Simulation summary

Formula, Symmetry, Method, States at the Fermi level [per eV per atom]
Ba2Fe5Ge4, P-1, r²SCAN, 0.34
SrNiRhP2, "I-4m2, #119", r²SCAN, 0.73
NiAuSi2, "P-3m1, #164", r²SCAN, 0.36
ScZn2, "Imma, #74", r²SCAN, 0.49